First-principles data

crystal, space group, case, functional, "shortest Cr–C bond length, q = +2 [angstrom]", "shortest Cr–C bond length, q = +1 [angstrom]"
3C-CSi, F-43m, Cr at an interstitial site, r2SCAN, 1.93, 1.98